At the GGA-PBEsol level, Au substituting for Pd (site 2 of 4) in Pd4SiGe3 (P21/m) (6.25% Au) shows a density of states within about 0.4 eV of the Fermi energy of 0.287 states/eV per atom.
At the PBEsol+D3 level, orthorhombic ordered InSb0.875As0.125 (#42) shows a formation energy of -0.09 eV/atom.
According to HSE, the (0001) face of hexagonal K3P (potassium phosphide) (#194) (5.1 Å film) has a calculated band gap E_g of 0.66 eV.
At the LDA level, hexagonal AgAu intermetallic (#194) shows a V/N of 16.3 Å³/atom.
At the GGA-PBE level, rhombohedral bismuth gallium oxide Bi3GaO6 (#146) shows an electron effective mass m* of 1.45 m₀.
At the GGA-PBEsol level, the (010) face of orthorhombic TaW intermetallic (#35) (9.2 Å film) shows a calculated band gap E_g of 0.00 eV.
At the revTPSS level, the (11-20) face of rhombohedral scandium gallium magnesium oxide ScGaMgO4 (#160) (5.0 Å film) shows an EA of 2.50 eV.
At the GGA-PBE level, the In_Ta defect (site 1 of 2) in trigonal TaSiC2 (#156) (under +1.5% of biaxial strain in the (0001) plane (on the ordered crystal's own axes), 1 in 8) shows a cell length a of 3.270 angstrom, a cell parameter along the c axis of 10.98 angstrom, an average nearest-neighbor distance at the 4-coordinate dopant site of 2.211 angstrom and a volume change per atom of 0.624 %.
According to revPBE, a freestanding sheet of tantalum niobium tungsten sulfide TaNbW2S8 has a density of states within about 0.4 eV of the Fermi energy of 0.418 states/eV per atom and a mixing enthalpy ΔH_mix with respect to NbWS4 and TaWS4 in the same 2D structure of -0.464 meV/atom.
According to HSE03, the Se_Cl defect in monoclinic MnCl2 (manganese dichloride) (#12) (1 in 24) has a calculated widest gap in the density of states around E_F of 2.789 eV, a calculated highest occupied to lowest unoccupied eigenvalue gap of 0.639 eV, a net spin magnetisation per cell of 1 μ_B and a largest on-site spin moment of 4.495 μ_B.
At the GGA-PBEsol level, Zn substituting for Cu in Ni6CuAl (P4/mmm) (1 in 4) shows a cell length a of 3.506 angstrom, a cell parameter along the c axis of 7.027 angstrom, an average nearest-neighbor distance at the 12-coordinate dopant site of 2.487 angstrom and a volume change per atom of 0.412 %.
At the r²SCAN level, the neutral Nb_Hf defect in tetragonal hafnium zirconium niobium nitride HfZrNbN3 (#107) (30-atom cell) shows an average outward relaxation of the first-neighbor shell around the defect of 0.052 angstrom and a largest host-atom relaxation distance of 0.098 angstrom.